a-InGaZnO (In:Ga:Zn = 2:1:1), O atom (bonded to 1 In, 1 Ga and 2 Zn at 1.92 to 2.14 Å), undefected host, quenched structure no. 5 / HSE06 on r2SCAN geometries (remark: such values missed their lab check; a learned potential made the glass) / ¹⁷O quadrupolar coupling constant C_Q: -3.49 MHz
an isolated pair of neutral Sr atoms, lowest electronic state found, head-on collision, by centre-of-mass energy / scalar-relativistic LDA (remark: not checked against measurements) / internuclear separation at closest approach for E = 1000 eV: 0.635 Å / internuclear separation at closest approach for E = 3000 eV: 0.4547 Å
product complex of the gas-phase reaction Al(CH3)3 + Si(OH)3(Si(OH)3) → Al(Si(OH)3)(CH3)2 + Si(OH)3(CH3), singlet; second reactant: a molecular model of an oxygen vacancy, which is an Si-Si bond; surface modeled: silica / ωB97X-D3(BJ) / molar entropy at 298 K and 1 bar referenced to the isolated reactants: -198.3 J/(mol K) / length of the extra aluminum-oxygen bond connecting the two reaction partners: 1.96 Å / bond order (Mayer) of the additional Al···O bonding interaction between the reactants: 0.53 / sum of Hirshfeld atomic charges Σq over the fragment from reactant 1: -0.10 e
polar orthorhombic ZrO2 containing Sn on 3.12% of cation sites and uncompensated V_O on 1.56% of O sites, cell relaxed to zero stress, single Zr31SnO63 SQS, all units switched together via the tetragonal structure / HSE06 on r2SCAN+rVV10 geometries (remark: not checked against measurements) / ferroelectric switching energy barrier: 37.5 meV per formula unit
low-cristobalite SiO2 (101) facet terminated by single silanols at 4.9/nm², N atom (in C6H20HfN3O3Zr; bonded to 2 C and Hf; accepting an H bond from O; one of 3 alike) of the adsorbed product of the step Zr-O-H* + Hf(NMe2)4 → Zr-O-Hf(NMe2)3* + HNMe2 (earlier: ZrCl4 binds at O-H and loses Cl as HCl, then H2O replaces the grafted group's Cl with OH, releasing HCl (three times)), surface coverage 0.61 nm⁻² / r2SCAN ΔSCF on r2SCAN+rVV10 geometries (remark: not checked against measurements; the product may have lower forms) / N 1s ΔBE (ref.: N bound to 2 C and 1 Hf in gaseous Hf[N(CH3)2]4): 0.03 eV / initial-state N 1s binding energy shift (vs. N bound to 2 C and Hf in gaseous TDMAH): 0.60 eV / electronic relaxation contribution to the nitrogen 1s core-electron binding energy shift relative to N bound to 2 C and Hf in gas-phase Hf[N(CH3)2]4: -0.57 eV
the aqueous oxidation of the Si-H bond of Si(SiH3)2F-H (a cluster model of silicon) by HO2⁻, 3 further explicit waters, etchant at 1 mol/L, multistep oxidation / PBE0-D3(BJ)/SMD//B3LYP-D4 (remark: this method missed its lab check; the change with temperature is unreliable) / log₁₀(k_TST/s⁻¹) per bond (80 °C, [etchant] = 1 M): 6.4
a-InGaZnO (In:Ga:Zn = 1:3:2), O atom (bonded to 1 Ga and 2 Zn; 3.24 Å from the defect) at an O vacancy (charge 0; the missing O was bonded to 1 In, 1 Ga and 1 Zn; nearest metals Zn at 1.5 Å, Ga at 1.6 Å, In at 2.5 Å, Ga at 3.1 Å and Ga at 3.1 Å) / LAK on r2SCAN geometries (remark: such values missed their lab check; a learned potential made the glass; the sign means little, as η is near 1) / ¹⁷O quadrupolar coupling constant C_Q: -3.38 MHz
diamond-cubic germanium, boron interstitial / DD-RSH-CAM (remark: the guest may have taken a host atom's site) / minimum B–Ge interatomic distance in charge state +1: 2.15 Å
binding of neutral C3H6O3 to [WO2(OH)2(H2O)2] in water yielding [WO(C3H4O3)(OH)2(H2O)] and 2 H2O, ligand, in any protonation state: L-lactate / ωB97M-V/C-PCM//B3LYP-D4 with no outer waters (remark: not checked against measurements, and ωB97M-V/SMD's mean absolute error on binding constants is 8.1 log units) / log10(K_eq) at T = 25 °C: 4.8
gas-phase dissociative ionization e⁻ + BMe(OMe)2 → B(OMe)2 + CH3⁺ + 2 e⁻ / r2SCAN-D4//ωB97X-D3(BJ) (remark: not checked against measurements) / minimum energy thermochemically required for the reaction at 0 K: 14.32 eV
the reaction Ru(Cp)* → Ru(cyclo[CCHCHCHCH])* + H* on Ru(0001) precovered with 3.9 N per nm², 1.02 nm² cell / r2SCAN+rVV10//rev-vdW-DF2 (remark: the same calculation in rev-vdW-DF2 missed its lab check on clean surfaces' barriers; the layer rearranges into a higher form than its reference, and a lower one may exist; the search may have missed a lower arrangement of the layer; it binds differently on the clean surface) / ΔE_a,app (covered − clean), with gas-phase reference states: 0.27 eV
clean Cu(111) surface, reaction MoOCl4 → MoOCl3* + Cl*, lateral cell area 0.88 nm², under 10 Pa of gas / transition-state theory on rev-vdW-DF2//r2SCAN+rVV10 (remark: this method missed its lab check on sticking probabilities; the product can fall back, so it assumes a further step that takes 1 s) / log10 of the net rate per site in s⁻¹ at 150 °C, ignoring competing reactions: 0.9 / log10 of the net rate per site in s⁻¹ at 250 °C, ignoring competing reactions: 0.9 / log10 of the net rate per site in s⁻¹ at 350 °C, ignoring competing reactions: 0.8 / log10 of the net rate per site in s⁻¹ at 450 °C, ignoring competing reactions: 0.7
w-aluminum nitride, nitrogen vacancy, total spin moment of 1 μB in the +2 charge state and 0 μB in the +1 charge state / r2SCAN (remark: such values missed their lab check) / photoluminescence linewidth at 0 K for recombination of a conduction-band electron with the defect in charge state +2: 0.55 eV
F-decorated O vacancy near the interface of amorphous SiO2 on amorphous InGaZnO4, distance from interface 2 into the amorphous InGaZnO4: 6.3 Å / HSE06 (remark: one site in one model) / net spin polarization N↑ − N↓ in charge state +1: 0.00 μ_B / minimum bond length at the F atom (F–Zn bond), charge state +1: 2 Å / IAO partial charge on F (charge state +1): -0.65 e
a-InGaZnO (In:Ga:Zn = 3:1:1), O atom (bonded to 4 In at 2.16 to 2.37 Å), undefected host, quenched structure no. 4 / r2SCAN with semicore states (remark: such values missed their lab check; a learned potential made the glass) / ¹⁷O quadrupolar coupling constant C_Q: 2.51 MHz
clean C54-TiSi2(001), reaction [C4H7O]* + Ru(tmm)(CO)3 → [C4H7O]Ru(tmm)(CO)2* + CO (Ru(tmm)(CO)3 = tricarbonyl(trimethylenemethane)ruthenium) at a full inhibitor layer of butanal (bound by butanal → C4H7O* + H*; 3.8 per nm²), 1.57 nm² of surface per supercell / rev-vdW-DF2//r2SCAN+rVV10 (remark: not checked against measurements; the slab has a lower form) / ΔE_r for forming the adsorbed products from the non-interacting reactants: 0.21 eV / reaction energy from the separated reactants to the separated products: 1.12 eV
amorphous In-Ga-Zn oxide (In:Ga:Zn = 4:2:3), Zn atom (bonded to 4 O; 2.10 Å from the defect) at an O vacancy (charge +2; the missing O was bonded to 1 In, 1 Ga and 2 Zn; nearest metals Zn at 2.1 Å, In at 2.5 Å, Ga at 2.6 Å, Zn at 2.7 Å and Zn at 3.5 Å) / r2SCAN (remark: such values missed their lab check; a learned potential made the glass; includes a lasting rearrangement of the glass; the sign means little, as η is near 1) / C_Q(⁶⁷Zn): -17.9 MHz / asymmetry η_Q of the quadrupole coupling tensor: 0.94
initially bare CoSi2(111), ending in a Si-Co-Si trilayer, after adsorbing 12.8 H per nm², periodic surface cell, 1.10 nm² in area / r2SCAN+rVV10 / mean net atomic charge (Bader) before modification, surface Co that gains 1 added H neighbors: -1.02 e / mean Bader charge of surface Co bonded to 1 added H, after modification: -0.99 e / ⟨d(Co–Si)⟩ of the intact back bonds before modification for surface Co bonded to 1 of the added H atoms: 2.287 Å / mean bond distance from surface Co carrying 1 added H to its back-bonded Si neighbors, intact bonds, after modification: 2.291 Å
conversion of HCl + Si(OH)3(OGa(OH)2(H2O)) to Si(OH)4 + GaCl(OH)2(H2O) in water, 1 M undissociated species in pure water, implicit solvent only / r2SCAN-D4/SMD//B3LYP-D4 (remark: checked against only a few measurements) / reaction Gibbs energy Δ_rG at 25 °C: -52.5 kJ/mol
EtSH adsorbed on bare amorphous InGaZnO4, associative (non-dissociative) adsorption at 0.86 nm⁻² / ωB97M-V//r2SCAN+rVV10 (remark: not checked against measurements; one small patch, and a learned potential made the glass; at best metastable, as a reacted form is lower in r2SCAN+rVV10) / E_ad (negative values indicate attraction to the surface): -1.09 eV
bare r-TiO2(110) (rutile phase), surface Ti atom (bonded to 5 O, and to N of the adsorbate; 1.1 Å below the adsorbate-free surface's top heavy atom) beside the adsorbed product of the step Hf(NMe2)4 → Hf(NMe2)3* + NMe2*, surface coverage 0.87 nm⁻² / HSE06 ΔSCF on r2SCAN+rVV10 geometries (remark: its lab check passed, but had no case like this; its calibration, in a metal, may not carry over; the product may have lower forms; less sure, as electrons probably drifted into a level that the hole pulls down; less sure for a transition metal in a compound) / Ti 2p3/2 core-level binding energy (CLBE, from the surface's pre-adsorption vacuum level, aligned to one measured peak): 464.13 eV
gaseous Ru(hfac)2(CO)2, 10 Pa in 100 Pa of N2, hfac: hexafluoroacetylacetonate / unimolecular rate theory on r2SCAN-D4//PBE0-D3(BJ) (remark: the same calculation in ωB97M-V missed its lab check on main-group rates) / log10(k_max / s⁻¹) for total one-step unimolecular decomposition at 100 °C, with k_max an upper bound: -10.2 / log10(k_max / s⁻¹) for total one-step unimolecular decomposition at 200 °C, with k_max an upper bound: -4.3 / log10(k_max / s⁻¹) for total one-step unimolecular decomposition at 300 °C, with k_max an upper bound: -0.4 / log10(k_max / s⁻¹) for total one-step unimolecular decomposition at 400 °C, with k_max an upper bound: 2.3 / lower bound on the temperature at which the total one-step unimolecular decomposition rate reaches 0.01 s⁻¹: 255 °C
CF3C(O)O on Rh(211) / optB88-vdW//rev-vdW-DF2 (remark: the same calculation in rev-vdW-DF2 missed its lab check) / E_f (vs. H2O(g), CH4(g), HF(g), H2(g)): 3.10 eV
cleavage of the B(GeH3)Cl–Cl bond in gas-phase B(GeH3)Cl2 / PBE0-D3(BJ)//ωB97X-D3(BJ) (remark: not checked against measurements) / 0 K bond dissociation energy: 5.03 eV
cubic (zinc blende) GaN with 2.08% cation substitution by Zn and 2.08% anion substitution by O, fully relaxed Ga47ZnN47O supercell, one special quasi-random structure / PBEsol (remark: not checked against measurements) / a-axis length: 4.500 Å
the gas-phase dissociative electron attachment e⁻ + InF2Cl → InF2 + Cl⁻ / ωB97M-V//ωB97X-D3(BJ) (remark: not checked against measurements) / minimum energy thermochemically required for the reaction at 0 K: 0.03 eV
hydrolysis of Si(OH)F2–OSi(OH)3 (a cluster mimicking SiO2) at the Si–O bond promoted by H3PO4(aq), 3 extra explicit H2O, [etchant] = 1 M, associative alternative to the lowest pathway found / r2SCAN-D4/SMD//B3LYP-D4 (remark: this method missed its lab check) / Gibbs energy of activation at 25 °C taken as the largest increase from the reactants or any preceding minimum: 57.1 kJ/mol
the aqueous cleavage of the Si-O bond of SiF3-OSi(OSiH3)3 (a cluster model of SiO2) by F⁻, 3 further explicit waters, etchant at 1 mol/L, an alternative to the lowest path found, associative path / LC-ωPBE-D3(BJ)/SMD//B3LYP-D4 (remark: this method missed its lab check; rough, as a constrained structure stands in for a saddle) / Gibbs energy of activation at 25 °C taken as the largest increase from the reactants or any preceding minimum: 41.6 kJ/mol
ZnO (zinc oxide) [P6_3mc, hexagonal], (a+c)-type threading dislocation, Burgers vector 1/3⟨11-23⟩, line along [0001], glide plane (1-100), core structure: 5/7 ring, dipole array with cores 18 Å apart / dielectric-dependent r2SCAN hybrid on r2SCAN geometries (remark: the same calculation in r2SCAN missed its lab check; the lowest core is split in two, so its energy depends on the cell; the structures' cores lie at unlike spacings) / core energy relative to the lowest-energy core structure in r2SCAN: 0.134 eV/Å
protonolysis reaction RhCl(PF3)2(g) + HI(g) → RhI(PF3)2(g) + HCl(g) / PW6B95-D3(BJ)//ωB97X-D3(BJ) (remark: the same calculation in ωB97M-V missed its lab check on transition metals' reaction enthalpies) / H(products) − H(reactants) at 298 K: -36.6 kJ/mol
organosilicate glass (SiCOH) with one methyl group to three Si (modelled as Si30C10O55H30), one triplet O2 molecule / PBE0-D3(BJ) on r2SCAN+rVV10 geometries (remark: not checked against measurements; the glass is a bond-switching model; the search can miss sites where the gas takes an electron or reacts; in some cells what the saddle joins is unconfirmed, or the top is approximate, as no saddle converged) / permeation energy barrier ΔE_perm (top of the easiest pathway through the glass, with the free gas as zero), median value for 5 cells: 0.43 eV / diffusion energy barrier ΔE_diff (top of the easiest pathway through the glass, with the lowest-energy site as zero), median value for 5 cells: 0.62 eV
clean (100)-oriented TiN surface, N atom (bonded to H and 2 C, and to Ti of the surface) of intact adsorbed HNMe2, surface coverage 0.86 nm⁻² / r2SCAN ΔSCF on r2SCAN+rVV10 geometries (remark: its lab check passed, but had no case like this; the hole is probably overscreened in this small cell) / binding energy E_b of the nitrogen 1s level with respect to the Fermi energy after calibration to one experimental line: 401.11 eV / N 1s CLS relative to the substrate component: 3.89 eV / ΔBE_final(N 1s) vs. substrate peak: 1.83 eV